Q: What does HSE06 give for a tellurium atom occupying a sulfur lattice site in BeS₂Zn in P4̄m2, #115 (1 out of 16)?
A: The substitution energy is 1.6 eV.